First-principles data

[r²SCAN + Boltzmann transport with a constant relaxation time] IrNb in P4/mmm, #123, r2SCAN structure (remark: this method missed its lab check on Hall coefficients for a constant mean free path; the lattice has imaginary phonons at 295 K in one or more functionals): 295 K ordinary Hall coeff. (low field, B along a, − for electrons, + for holes) = 1.51 ×10⁻¹⁰ m³/C, normal Hall coefficient at 295 K in a weak magnetic field parallel to c (negative for n-type conduction) = 0.985 ×10⁻¹⁰ m³/C, low-field ordinary Hall constant at 295 K, averaged over field directions (positive if hole-like) = 1.34 ×10⁻¹⁰ m³/C
[DFT (r2SCAN)] N_O defect in a-In-Ga-Zn-O with a cation ratio of In:Ga:Zn = 2:3:1, at an O site originally bonded to Ga at 1.84 Å, Ga at 1.87 Å, In at 2.07 Å, Fermi level at the conduction band minimum, against ½N2 and ½O2 (remark: a learned potential made the glass; not checked against measurements, and a related check on crystals missed; one site in one model): charged-state formation energy (q = +1) = 6.08 eV, charged-state formation energy (q = -1) = 3.90 eV
[r²SCAN+rVV10//rev-vdW-DF2] the reaction AlH(N(CH3)2)* → AlH* + N(CH3)2* on Al/Sc-terminated Al3Sc(111) (remark: this method puts whole depositions too far uphill): energy change of the surface reaction, each species adsorbed on its own = 0.30 eV
[r²SCAN+rVV10] polar orthorhombic (Pca21) ZrO2 with Sc on 6.25% of the cation sites and compensating vacancies on 1.56% of the O sites, (111) film at 0% biaxial strain, one quasi-random Zr30Sc2O63 cell: Born effective charge Z* of Sc (average) = 3.95 e, Born effective charge Z* of Zr (average) = 5.35 e, Born effective charge Z* of O (average) = -2.67 e
[r²SCAN + a Boltzmann size-effect model] Co2YSi2 in I4/mmm, #139, (111) top surface, current along [1-10], single crystal with fully diffuse surfaces (remark: not checked against measurements; its bulk resistivity comes from a calculation that missed its lab check): resistivity of a 5 nm wide square wire at 295 K = 51.7 uOhm cm, resistivity of a 10 nm wide square wire at 295 K = 34.2 uOhm cm, resistivity of a 20 nm wide square wire at 295 K = 25.1 uOhm cm
[rev-vdW-DF2] surface reaction CH3NH_ads → CH3_ads + NH_ads over Cu(111) (remark: not checked against measurements): energy change of the surface reaction, each species adsorbed on its own = 0.48 eV
[DFT (r2SCAN)] 4H-SiC, B dopant on a C site (B(C)), in its lowest form at each charge (remark: not checked against measurements): lowest principal value of the elastic dipole tensor for q = -1, E_F = E_VBM (positive = expansive) = 6.0 eV, intermediate principal component of the defect elastic dipole in charge state -1, Fermi energy at the valence-band maximum, positive for a defect that expands the host = 6.0 eV, maximum principal elastic dipole, charge -1, E_F − E_VBM = 0 (positive for expansion) = 10.1 eV
[ωB97M-V//r²SCAN+rVV10] amorphous SiO2 with 4.1 OH groups per square nanometer, reaction O-H* + SiMe2(NMe2)2 → O-SiMe2(NMe2)* + HNMe2 (first ligand exchange), 1.45 nm² cell (remark: not checked against measurements; one patch of a glass that a learned potential made): adsorption energy of the reactant before it reacts (negative values mean binding) = -1.21 eV, energy of reaction from isolated reactants to isolated products, at the best site identified = -1.41 eV
[optB88-vdW//r²SCAN+rVV10] a-Si3N4 with 4.3 NH2/nm² and 4.3 NH/nm², reaction Ru(dmbd)(CO)3 → RuC9H10O3(NH2)* (in which the surface's Si-N bond parts, with what it took from the surface in brackets; Ru(dmbd)(CO)3 = tricarbonyl(2,3-dimethylbutadiene)ruthenium) at a full inhibitor layer of butanal (bound by butanal → C4H8O*; 0.9 per nm²), 1.16 nm² cell (remark: not checked against measurements; its edge-sharing tetrahedra may be unusually reactive; one patch of a glass that a learned potential made; the slab has a lower form): transition-state energy referenced to the reactants at infinite separation = 0.43 eV, activation energy E_a referenced to the adsorbed state = 1.41 eV, E_TS(inhibited) − E_TS(uninhibited), each at its best site = -0.42 eV, energy change of reaction from isolated reactants to adsorbed products = -0.05 eV
[r²SCAN+rVV10] 2-atom iron cluster on the (111) surface of silicon, each top Si atom capped by one H, lowest form found, including any reaction with the surface (remark: this method missed its lab check; it reacts with the surface, and a lower structure may well be missing): cluster binding energy per atom vs. separated adatoms on the surface (positive = bound) = 0.10 eV, formation energy per metal atom (reference: bulk metal) = 2.19 eV, mean adsorption energy per atom relative to free atoms (positive = exothermic) = 2.69 eV
[LAK on r²SCAN geometries] amorphous indium-gallium oxide (1:1 In:Ga), Ga atom (bonded to 4 O; 3.57 Å from the defect) at interstitial H (charge +1; as a hydroxyl; nearest metals Ga at 2.5 Å, Ga at 2.7 Å, In at 2.7 Å, In at 2.7 Å and Ga at 2.8 Å) (remark: such values missed their lab check; a learned potential made the glass): gallium-71 quadrupolar coupling C_Q = 15.5 MHz
[r²SCAN-D4//ωB97X-D3(BJ)] SiH(CF3) + H channel of gas-phase SiH2(CF3) dissociation (remark: not checked against measurements): BDE at 0 K = 3.10 eV
[PBEsol + Boltzmann transport with a constant mean free path] ReLu2C2 in Pnma, #62, r2SCAN structure, axes b < a < c (remark: not checked against measurements): transverse orbital magnetoresistance Δρ/ρ at Bλ = 100 T nm (averaged over three axes) = 1.7 %, transverse orbital magnetoresistance Δρ/ρ at Bλ = 1000 T nm (averaged over three axes) = 40 %, longitudinal orbital MR (three-axis average, field × mean free path = 100 T nm) = 0.90 %, longitudinal orbital MR (three-axis average, field × mean free path = 1000 T nm) = 21 %
[DFT (r2SCAN)] MoSi2 in I4/mmm, #139, Ge dopant on a Si site (Ge(Si)): q_Bader(Ge) = -0.20 e, local magnetic moment on Ge = 0.0 μ_B, relaxation volume = 2.5 Å³, shortest Ge-Si interatomic distance = 2.61 Å, shortest Ge-Mo interatomic distance = 2.63 Å
[r²SCAN+rVV10] amorphous C96H54 (a-C:H, [H] = 36 at.%), one H2 molecule, at one cell's bottleneck, in a ring of 23 C atoms, centred 1.64 Å from the nearest atom of the undisturbed glass, closest contact H to H 1.73 Å, at the transition state (remark: the glass is a bond-switching model): net Bader charge on the molecule = 0.00 e, intramolecular bond distance = 0.737 Å, greatest distance moved by any atom of the glass = 0.15 Å, distortion energy of the glass matrix = 0.11 eV
[RPBE//rev-vdW-DF2] ring-opening step cyclo[CCCHCHCH]* -> CHCHCHCC* on the Mo(111) surface (remark: not checked against measurements): energy change of the surface reaction, each species adsorbed on its own = -0.19 eV
[HSE06 on r²SCAN geometries] amorphous In-Ga-Zn-O (In:Ga:Zn = 1:2:1), interstitial H (charge 0; as H on metal; nearest metals Zn at 1.7 Å, Ga at 2.5 Å, Ga at 2.8 Å, Ga at 2.9 Å and In at 2.9 Å) (remark: not checked against measurements; a learned potential made the glass; this form is never the stable one in HSE06): In, Ga and H hyperfine-induced ESR width (SD of the full spectrum about its centre) = 19.6 mT, rms width of the whole ESR spectrum from In, Ga and H hyperfine coupling with the dominant nucleus omitted = 3.5 mT, PR_spin (fraction of cell, ≈170 atoms) = 0.029
[ωB97X-D3(BJ)] gas-phase reaction Si(CH3)3(N(CH3)2) + Si(O)(OSiH3)2 → Si(CH3)3(OSi(OSiH3)2(N(CH3)2)), second reactant: a molecular model of a silanone, which is an Si=O; surface modeled: silica: Hirshfeld charge on the less positive Si at the reaction site in the product = 0.46 e, Hirshfeld charge on the more positive Si at the reaction site in the product = 0.57 e
[HISS + one-dimensional multiphonon theory with HSE06 coupling] monoclinic HfO2, N–H complex (N(O)–H(i)), on the O site with 4 Hf neighbours at a mean 2.20 Å, net spin 1 μB at charge -1 and 0 μB at charge -2, in a metastable form at charge -1 (remark: one charge is never the lowest (negative U); the pair isn't bound at some charges; one vibration describes it poorly; the host also self-traps holes; from an extrapolated curve; other routes probably dominate; near or past the s-wave limit, so it only shows fast capture; such values missed their lab check badly, and real capture can be far faster): hole-capture cross section of the -2 charge state at 300 K, direct multiphonon process = 1.2e-18 cm²
[CCSD(T)//ωB97X-D3(BJ)] the gas-phase dissociative electron attachment e⁻ + AlH2(OH) → AlH2⁻ + OH (remark: not checked against measurements): thermochemical reaction threshold ΔE(0 K) = 4.47 eV
[CCSD(T)//ωB97X-D3(BJ)] H-atom loss on electron ionization of gaseous AsH2 (products: AsH⁺ + H + 2 e⁻) (remark: not checked against measurements): thermochemical reaction threshold ΔE(0 K) = 12.45 eV
[B2GP-PLYP-D3(BJ)//ωB97X-D3(BJ)] gas-phase dissociative ionization e⁻ + HfEtCl → HfCl⁺ + C2H5 + 2 e⁻ (remark: not checked against measurements; the spin-orbit correction may lower a closed shell slightly too much): thermochemical reaction threshold ΔE(0 K) = 9.92 eV
[DFT (r2SCAN)] amorphous In-Ga-Zn oxide (In:Ga:Zn = 3:2:1), Zn atom (neighbours O at 1.93, 1.98, 2.00 and 2.01 Å; nearest metal In at 2.97 Å; 3.75 Å from the defect) at interstitial H (charge 0; as H on metal; nearest metals Zn at 1.7 Å, Ga at 2.5 Å, In at 2.8 Å, Ga at 2.9 Å and In at 2.9 Å) (remark: a learned potential made the glass; the isotropic part lacks core polarization; this form is never the stable one in HSE06): isotropic ⁶⁷Zn hyperfine coupling constant = -5.6 MHz, smallest-magnitude ⁶⁷Zn A-tensor principal component = -3.7 MHz, ⁶⁷Zn hyperfine principal value (intermediate in magnitude) = -5.6 MHz, largest-magnitude principal value of the ⁶⁷Zn hyperfine tensor = -7.4 MHz
[DFT (r2SCAN)] Al vacancy on the Al-terminated (110) surface of D0_22 Al3Nb, ideal cut, lowest-energy termination (remark: not checked against measurements): effective formation energy E_f,eff at T = 300 °C, referenced to the stoichiometric bulk = 1.44 eV